DFT results

Formula & Space group & Functional & Result \\
\hline
MoScMg$_2$O$_6$ & No. 12 & GGA-PBEsol & density of states within about 0.2 eV of the Fermi level 0.292 states/eV per atom \\
Ru$_3$Cr & No. 221 & BLYP & density of states within about 0.2 eV of the Fermi level 1.117 states/eV per atom; mean Fermi velocity 4.333 10⁵ m/s \\